Si(100)-(2×1):H with one H bonded to each Si of every dimer, band of the Si-H stretch of SiH bonded to three Si (3 modes per cell) at the reacting site before the step Si-H* + Hf(NEtMe)4 → Si-Hf(NEtMe)3* + HNEtMe, 1.2 nm² cell
functional: rev-vdW-DF2
harmonic freq. (intensity-weighted avg.): 2081 cm-1

a-SiO2 with 4.1 surface OH sites per nm², band of the umbrella of CH3 bonded to N (mixed with the antisymmetric deformation of CH3 bonded to Si; 2 modes per cell) at the reacting site before the step O-H* + O-SiMe2(NMe2)* → (O)2SiMe2* + HNMe2 (earlier: SiMe2(NMe2)2 binds at O-H and loses NMe2 as HNMe2), 1.5 nm² cell
functional: rev-vdW-DF2
remark: such values missed their lab check in r2SCAN+rVV10; one small patch, and a learned potential made the glass
harmonic freq. (intensity-weighted avg.): 1404 cm-1

β-Ga2O3 [C2/m], N on O's site next to a vacancy of Ga, charge +4, at a 4-fold site of Ga and a 4-fold site of O, C1 but nearly Cs symmetry, local vibrational mode: the 2nd highest of 3
functional: PBEsol at r2SCAN's lattice
remark: its lab check passed, but had no case like this
harmonic wavenumber: 1324 cm-1

monoclinic HfO2 [P21/c], C on O's site next to Zr on Hf's site, charge +4, at a 3-fold site of O, C1 symmetry, local vibrational mode: the highest of 3, mainly a stretch of O-C
functional: PBEsol at r2SCAN's lattice
remark: its lab check passed, but had no case like this
harmonic wavenumber: 1280 cm-1

gaseous PHCl, name: chlorohydridophosphorus
functional: ωB97X-D3(BJ)
harmonic frequency 1 of 3 (lowest to highest): 552 cm-1
harmonic frequency 2 of 3 (lowest to highest): 910 cm-1
harmonic frequency 3 of 3 (lowest to highest): 2415 cm-1

2H-WSe2, complex of a selenium vacancy and hydrogen in an interstitial position (V(Se)–H(i)), 2H polytype, at the measured lattice, charge +1, C3v symmetry, local vibrational mode: the highest of 2
functional: HSE
harmonic wavenumber: 1048 cm-1

alpha-Al2O3 [R-3c], N on O's site next to a vacancy of Al, charge +4, C1 symmetry, local vibrational mode: the 3rd highest of 3, mainly a stretch of O-N
functional: PBEsol at r2SCAN's lattice
remark: its lab check passed, but had no case like this
harmonic wavenumber: 917 cm-1

gaseous TiH2Cl⁺, triplet, rearranged, cation of: chlorodihydridotitanium
functional: ωB97X-D3(BJ)
harmonic frequency 1 of 6 (lowest to highest): 141 cm-1
harmonic frequency 2 of 6 (lowest to highest): 199 cm-1
harmonic frequency 3 of 6 (lowest to highest): 490 cm-1
harmonic frequency 4 of 6 (lowest to highest): 626 cm-1
harmonic frequency 5 of 6 (lowest to highest): 954 cm-1
harmonic frequency 6 of 6 (lowest to highest): 4103 cm-1

AlN(10-10), with one F on each top Al and one H on each top N, band of the Al-F stretch of F bonded to Al (one mode per cell), 0.9 nm² cell
functional: r2SCAN+rVV10
harmonic wavenumber: 849 cm-1
harmonic wavenumber ν̃ of the deuterated analogue (D instead of H): 855 cm-1

InGaZnO4 [No. 10], complex of a substitutional silicon impurity at the gallium site and an oxygen vacancy (Si(Ga)–V(O)), Ga and Zn ordered in rows, charge +1, C1 but nearly Cs symmetry, local vibrational mode: the 3rd highest of 4
functional: PBEsol at r2SCAN's lattice
remark: its lab check passed, but had no case like this
harmonic wavenumber: 840 cm-1

4H-SiC, complex of a substitutional oxygen impurity at the carbon site and a substitutional oxygen impurity at the carbon site (O(C)–O(C)), 4H polytype, charge 0, C1 symmetry, local vibrational mode: the highest of 2, mainly a stretch of Si-O
functional: r²SCAN
remark: may lie within the host's longitudinal optical band
harmonic wavenumber: 1001 cm-1
ω_harm (¹⁸O substituted for ¹⁶O at both defect O atoms): 987 cm-1
harmonic wavenumber (¹³C in place of ¹²C at a nearby C): 981 cm-1

dimerized Ge(100)-(2×1) slab with one Ge–OH and one Ge–H bond per dimer (all Ge–OH on the same side of the row), band of the antisymmetric C-H stretch of CH3 bonded to N (the 3rd highest in wavenumber of 3 such; 4 modes per cell) at the reacting site after the step O-H* + Hf(NEtMe)4 → O-Hf(NEtMe)3* + HNEtMe, 1.3 nm² cell
functional: GGA-PBEsol
remark: the product may have lower forms
harmonic freq. (intensity-weighted avg.): 2910 cm-1

gaseous PHBr, name: bromohydridophosphorus
functional: ωB97X-D3(BJ)
harmonic frequency 1 of 3 (lowest to highest): 440 cm-1
harmonic frequency 2 of 3 (lowest to highest): 869 cm-1
harmonic frequency 3 of 3 (lowest to highest): 2425 cm-1

β-Si3N4, complex of a substitutional magnesium impurity at the silicon site and a substitutional phosphorus impurity at the silicon site (Mg(Si)–P(Si)), charge -1, C1 symmetry, local vibrational mode: the 4th highest of 4 found about its light atoms, mostly of atoms other than the defect's P, in a phonon gap
functional: r²SCAN
remark: its lab check passed, but had no case like this; further local modes may be missing
harmonic wavenumber: 783 cm-1

amorphous Si2N2O surface carrying 1.7 × 10¹⁴ NH2, 3.4 × 10¹⁴ OH and 3.4 × 10¹⁴ NH per cm², band of the O-H stretch of OH bonded to Si (the lower in wavenumber of 2 such; one mode per cell), 1.2 nm² cell
functional: rev-vdW-DF2
remark: such values missed their lab check in r2SCAN+rVV10; one small patch, and a learned potential made the glass
harmonic wavenumber: 3576 cm-1

clean (111) surface of copper, band of the C-C stretch of CH bonded to two C (mixed with the C-C stretch of CH bonded to two C and Cu; the 2nd highest in wavenumber of 3 such; one mode per cell) at the reacting site after the step aniline → NHPh* + H* (aniline dissociates at a bond to H), 0.9 nm² cell
functional: GGA-PBEsol
remark: such values missed their lab check in r2SCAN+rVV10; the product may have lower forms
harmonic wavenumber: 1356 cm-1

HfZrO4 [Pc], C on O's site next to Si on Hf's site, polar orthorhombic phase, Hf and Zr in alternate (001) planes, charge +4, at a 4-fold site of O, C1 symmetry, local vibrational mode: the 3rd highest of 5, mainly a stretch of O-Si
functional: RPBE at r2SCAN's lattice
remark: its lab check passed, but had no case like this
harmonic wavenumber: 883 cm-1

gaseous MgH(OH)⁺, doublet, rearranged, cation of: hydrido(hydroxo)magnesium
functional: ωB97X-D3(BJ)
harmonic frequency 1 of 6 (lowest to highest): 372 cm-1
harmonic frequency 2 of 6 (lowest to highest): 389 cm-1
harmonic frequency 3 of 6 (lowest to highest): 521 cm-1
harmonic frequency 4 of 6 (lowest to highest): 1663 cm-1
harmonic frequency 5 of 6 (lowest to highest): 3769 cm-1
harmonic frequency 6 of 6 (lowest to highest): 3843 cm-1

m-ZrO2, complex of a substitutional hafnium impurity at the zirconium site and hydrogen in an interstitial position (Hf(Zr)–H(i)), charge -1, C1 symmetry, local vibrational mode: the highest of 3
functional: RPBE at r2SCAN's lattice
harmonic wavenumber: 1427 cm-1

H-passivated Si0.5Ge0.5(100)-2×1 surface with one H atom per dimer atom, band of the symmetric Hf-N stretch of N bonded to two C and Hf (mixed with the rock of CH3 bonded to N; one mode per cell) at the reacting site after the step Si-H* + Hf(NMe2)4 → Si-Hf(NMe2)3* + HNMe2, 1.2 nm² cell
functional: r2SCAN+rVV10
remark: one random arrangement of the alloy; the product may have lower forms
harmonic wavenumber: 539 cm-1
harmonic wavenumber ν̃ of the deuterated analogue (D instead of H): 478 cm-1

cubic diamond (C), complex of arsenic on a lattice site and hydrogen in an interstitial position (As(C)–H(i)), charge 0, C3v symmetry, local vibrational mode: the 2nd highest of 2, 2-fold degenerate
functional: PBEsol at r2SCAN's lattice
harmonic wavenumber: 1836 cm-1

clean Si0.25Ge0.75(001)-2×1, band of the Si-H stretch of SiH3 bonded to Si (the higher in wavenumber of 2 such; one mode per cell) at the reacting site after the step Si2H6(g) → Si2H5* + H* (at the two atoms of one dimer (bare Si and bare Si)), 2.5 nm² cell
functional: GGA-PBEsol
remark: the product may have lower forms
harmonic wavenumber: 2114 cm-1

gaseous MoOClI⁺, doublet, cation of: chloroiodooxomolybdenum
functional: ωB97X-D3(BJ)
harmonic frequency 1 of 6 (lowest to highest): 79 cm-1
harmonic frequency 2 of 6 (lowest to highest): 146 cm-1
harmonic frequency 3 of 6 (lowest to highest): 221 cm-1
harmonic frequency 4 of 6 (lowest to highest): 317 cm-1
harmonic frequency 5 of 6 (lowest to highest): 499 cm-1
harmonic frequency 6 of 6 (lowest to highest): 1155 cm-1

clean (110) surface of molybdenum, band of the S-C stretch of CH2 bonded to C and S (mixed with the skeletal bend at Mo bonded to 10 Mo and S; one mode per cell) at the reacting site after the step EtSH → SEt* + H* (EtSH dissociates at a bond to H), 1.1 nm² cell
functional: r2SCAN+rVV10
remark: such values missed their lab check in r2SCAN+rVV10; the product may have lower forms
harmonic wavenumber: 605 cm-1
harmonic wavenumber ν̃ of the deuterated analogue (D instead of H): 577 cm-1